First-principles data

## Mn16O31F in Fmm2
r2SCAN+U results
formation energy: -1.9 eV/atom

## Co2Al5 in P63/mmc
revTPSS results
formation energy: -0.4 eV/atom
measured: formation enthalpy -70 kcal/mol (298 K)

## Ag2MgSiS4 in I-42m
HSE06+D3 results
formation energy: -0.7 eV/atom

## Mg2HgTe3 in Cc
DFT-HSE06 results
formation energy: -0.8 eV/atom

## Nb5V2 in I4/mmm
DFT-PBEsol results
formation energy: 0.0 eV/atom

## KAuTl in Pnma
DFT-r2SCAN results
formation energy: -0.3 eV/atom

## Ca2LaZn in C2/m
r2SCAN+rVV10 results
formation energy: -0.1 eV/atom

## KGdSiS4 in P21/m
DFT-r2SCAN results
formation energy: -1.6 eV/atom

## double perovskite Ba2MnMoO6 in Fm-3m
DFT-r2SCAN results
formation energy: -2.7 eV/atom

## Ni15InSi8O32 in Cm
r2SCAN+U results
formation energy: -2.0 eV/atom

## Ca3(TeO3)2Br2 in C2/m
r2SCAN+rVV10 results
formation energy: -2.2 eV/atom

## Rh3InSnSe2 in R-3m
r2SCAN+rVV10 results
formation energy: -0.5 eV/atom